{"compound": "dissociative electron capture by gaseous N2F4 to give NF2⁻ and NF2", "system": "parent molecule: tetrafluorohydrazine", "method": "ωB97M-V//ωB97X-D3(BJ)", "remark": "not checked against measurements", "0 K thermochemical threshold energy [eV]": -0.27}
{"compound": "W (110), bare", "system": "reaction [C6H13S]* + HfCl4 → Cl* + [C6H13S]HfCl3 at a full inhibitor layer of hexanethiol (bound by HexSH → C6H13S* + ½ H2; 6.1 per nm²), less one molecule per cell,, 1.48 nm² supercell", "method": "optB88-vdW//r²SCAN+rVV10", "remark": "not checked against measurements; from a constrained structure, not a true saddle; the reference layer relaxed to a lower form; the top may be a constrained point on the way into the layer", "transition-state level, with the zero of energy at the separated reactants [eV]": 1.70}
{"compound": "gas-phase reaction SiCl3OCH(CH2N(CH3)2)(CH3) → CH3CHCHN(CH3)CH3 + SiCl3OH", "method": "transition-state theory on ωB97M(2)//PBE0-D3(BJ) with Lindemann falloff", "remark": "the same calculation in ωB97M-V missed its lab check on main-group rates", "log10 of the first-order rate constant in s⁻¹ at 300 °C under 100 Pa of N2": -6.9}
{"compound": "Cd-doped wurtzite ZnO with Cd on 25% of cation sites", "system": "σ = 0, Zn36Cd12O48 SQS (one configuration), lowest path found for P reversal of 48 f.u., no constraint on the path", "method": "DFT (LDA)", "remark": "not checked against measurements", "energy barrier for polarization reversal [meV per formula unit]": 58.6}
{"compound": "a-In-Ga-Zn-O (In:Ga:Zn = 3:1:1) containing an O_i defect", "system": "at a site where it rests at charge 0 as a peroxide ion, with O bonded to In at 2.16 Å, In at 2.26 Å, In at 2.42 Å, and O bonded to In at 2.23 Å, In at 2.30 Å, In at 2.35 Å, Fermi level at the conduction band minimum, against ½O2", "method": "HISS", "remark": "a learned potential made the glass; not checked against measurements, and a related check on crystals missed; one site in one model", "formation energy in charge state 0 [eV]": 0.58, "formation energy in charge state -2 [eV]": -1.09}
{"compound": "amorphous InGaZnO4 quenched at 3 K/ps", "system": "O atom (bonded to 2 Ga and 1 Zn at 1.84 to 1.97 Å), quenched structure 5, no defects", "method": "LAK on r²SCAN geometries", "remark": "such values missed their lab check; a learned potential made the glass", "C_Q(¹⁷O) [MHz]": -4.71}
{"compound": "B–O bond cleavage in B(OH)2-OSi(OH)3 (a borosilicate glass cluster model) by HCl in aqueous solution", "system": "3 additional explicit water molecules, 1 M preassociated etchant, direct pathway without an adduct, not the lowest pathway found", "method": "ωB97M-V/C-PCM//B3LYP-D4", "remark": "this method missed its lab check", "Gibbs free energy barrier at 25 °C (largest rise from the reactants or any preceding minimum) [kJ/mol]": 90.0}
{"compound": "Zr on W's site in free-standing monolayer 2H-WSe2", "method": "rev-vdW-DF2", "remark": "such values missed their lab check", "(-1/-2) level relative to the valence band maximum [eV]": 1.34, "(-1/-2) level's depth below the conduction band minimum [eV]": 0.26, "vacuum-aligned ε(-1/-2) [eV]": -3.97}
{"compound": "isolated neutral Tc–Ta diatomic system", "system": "lowest state found, V(r)/(Z_1Z_2e²/4πε_0r)", "method": "scalar-relativistic r²SCAN", "remark": "not checked against measurements", "φ(r = 0.35 Å)": 0.0811, "φ(r = 0.4 Å)": 0.0634, "φ(r = 0.45 Å)": 0.0498, "φ(r = 0.5 Å)": 0.0389, "φ(r = 0.6 Å)": 0.0246, "φ(r = 0.7 Å)": 0.0163}
{"compound": "bare TiN(100)", "system": "reaction [Cl]* + Ru(EtCp)2 → EtCp* + [Cl]Ru(EtCp) (Ru(EtCp)2 = bis(ethylcyclopentadienyl)ruthenium) at a full inhibitor layer of chlorotrimethylsilane (bound by SiMe3Cl → SiC3H9* + Cl*; 2.2 per nm²), less one molecule per cell,, 1.78 nm² cell", "method": "optB88-vdW//r²SCAN+rVV10", "remark": "not checked against measurements", "E(separated products) − E(separated reactants) [eV]": 1.83}
{"compound": "isolated neutral C–S diatomic system", "system": "most stable electronic state found within the spin-unrestricted approach", "method": "scalar-relativistic r²SCAN", "⟨S²⟩(R = 0.8 Å)": 0.00, "⟨S²⟩(R = 0.9 Å)": 0.00, "⟨S²⟩(R = 1 Å)": 0.00, "⟨S²⟩(R = 1.1 Å)": 0.00, "⟨S²⟩(R = 1.2 Å)": 0.00, "⟨S²⟩(R = 1.3 Å)": 0.00}
{"compound": "a free-standing (110) film of 12 cation layers cut from rock salt (Fm-3m) GaN", "system": "bare", "method": "LDA on r²SCAN+rVV10 geometries", "remark": "not checked against measurements; it may have no barrier to the lower form; only metastable", "specific surface energy (mean of both faces) [J/m^2]": 1.46, "ΔE vs. bulk WZ (P63mc) [meV per cation]": 1063.8, "magnitude of the vacuum potential step across the slab [eV]": 0.00}
{"compound": "a Si vacancy near the interface of Si3N4 on Si(001)", "system": "9.3 Å into the Si from interface 2, at a site bonded to 4 Si", "method": "HISS", "remark": "one site in one model; a nearby site is lower; a lower state of another sort isn't counted; the defect moves or rebonds away from this site; the same calculation in HSE06 missed its lab check", "U_eff (q = 0) [eV]": 0.35, "U_eff (q = -1) [eV]": 0.43}
{"compound": "antipolar orthorhombic (Pbca) HfO2 with V on 12.5% of the cation sites and compensating vacancies on 3.12% of the cation sites", "system": "stress-free, one quasi-random Hf27V4O64 cell", "method": "r²SCAN+rVV10", "ECN(V)": 4.1, "d_mean(V), bond length [Å]": 1.819, "ECN(Hf)": 6.7, "d_mean(Hf), bond length [Å]": 2.125, "ECN(O)": 3.1, "d_mean(O), bond length [Å]": 2.066}
{"compound": "an As dangling bond (backed by two Ga) with added H near the interface of Al2O3 on As-terminated GaAs(001)", "system": "0.7 Å into the GaAs from interface 1, the upper As-terminated (001) face of GaAs against Al2O3", "method": "DFT-HSE06", "remark": "one site in one model", "total spin magnetization in charge state 0 [Bohr magnetons]": 0.00}
{"compound": "MoOCl2 adsorbed on Mo/N-terminated β-Mo2N(001)", "method": "detailed balance with unit sticking on optB88-vdW//rev-vdW-DF2", "remark": "the same calculation in rev-vdW-DF2 missed its lab check on binding energies; some starts fell apart, so it may be short-lived", "log10 of the rate constant for desorption in s⁻¹ at 200 °C": -33.2, "log10 of the rate constant for desorption in s⁻¹ at 300 °C": -24.1, "log10 of the rate constant for desorption in s⁻¹ at 400 °C": -17.8}
{"compound": "the aqueous cleavage of the Hf-O bond of Hf(OH)3-OY(OH)2(H2O) (a cluster model of doped or mixed HfO2) by HF2⁻", "system": "3 further explicit waters, etchant at 1 mol/L, a path on which the metal first binds the new group", "method": "PBE0-D3(BJ)/SMD//B3LYP-D4", "remark": "this method missed its lab check; no saddle was found, so a constrained structure stands in for it; includes the metal's uptake of water; the metal may hold too few waters; forms with a further bridge, which can be much lower, were left out", "ΔG(separated reactants → Hf-O cleavage TS3) at 25 °C [kJ/mol]": -77.0}
{"compound": "gas-phase dissociative electron attachment e⁻ + Ta(NtBu)(NEtMe)2 → Ta(NtBu)(NEtMe) + NEtMe⁻", "method": "ωB97M-V//ωB97X-D3(BJ)", "remark": "not checked against measurements", "0 K thermochemical threshold energy [eV]": 3.36}
{"compound": "Si3Ge (P-4m2) with B on 4.17% of the Si sites (1.5×10²¹ cm⁻³)", "system": "ordered alloy, periodic array of neutral dopants, site beside 4 Si, at the undoped r2SCAN lattice, site symmetry -42m, no spin-orbit coupling", "method": "TASK on r²SCAN geometries", "remark": "not checked against measurements; another form is close in energy, and other methods may prefer it", "ε_v − ε_F for the undoped host with a jellium background at matched hole concentration [eV]": 0.478}
{"compound": "4H-silicon carbide", "system": "Si vacancy neighboring an interstitial H atom (V_{Si}–H_{i}), 4H polytype, charge -1, spin 1, on the hexagonal site of Si, about C3v symmetry, nucleus: H with 1 C at 1.10 Å, part of the defect, 2.49 Å from the atom with the most spin", "method": "DFT-HSE06", "¹H Fermi contact coupling [MHz]": 0.36, "axial component b of the ¹H hyperfine tensor (with A∥ = a + 2b) [MHz]": 0.52, "N↑ − N↓ in the atom's Voronoi cell [electrons]": 0.036}
{"compound": "dissociative electron attachment to gas-phase C2F5COF yielding CF3CF2CO⁻ + F", "system": "parent molecule: pentafluoropropionyl fluoride", "method": "PBE0-D3(BJ)//ωB97X-D3(BJ)", "remark": "not checked against measurements", "0 K thermochemical threshold energy [eV]": 3.43}
{"compound": "amorphous In-Ga-Zn oxide (In:Ga:Zn = 5:1:6)", "system": "O atom (bonded to 3 In and 1 Zn; 3.55 Å from the defect) at an O vacancy (charge +2; the missing O was bonded to 2 In and 1 Zn; nearest metals Zn at 2.1 Å, In at 2.4 Å, In at 2.4 Å, Zn at 3.0 Å and In at 3.3 Å)", "method": "LAK on r²SCAN geometries", "remark": "such values missed their lab check; a learned potential made the glass; includes a lasting rearrangement of the glass", "C_Q(¹⁷O) [MHz]": -1.95}
{"compound": "(Zn, Ta)-codoped w-AlN with Zn on 4.17% and Ta on 2.08% of cation sites", "system": "zero external stress, random alloy modelled by one Al45Zn2TaN48 SQS", "method": "r²SCAN+rVV10", "mean Z* of Al normal to the c axis [e]": 2.55, "mean BEC of Al along c [e]": 2.71, "mean Z* of Zn normal to the c axis [e]": 1.75, "mean BEC of Zn along c [e]": 1.88, "mean Z* of Ta normal to the c axis [e]": 3.68, "mean BEC of Ta along c [e]": 4.37}
{"compound": "aqueous cleavage of the Si-Si bond of Si(OH)-Si under the dimer of a nine-atom cage cut from Si(100) and capped with H (a cluster model of silicon) by HF", "system": "3 extra explicit H2O, [etchant] = 1 M, associative pathway", "method": "B3LYP-D4/C-PCM", "remark": "this method missed its lab check", "Gibbs free energy rise ΔG (25 °C, between the two barrier-defining points of ωB97M-V) [kJ/mol]": 88.1}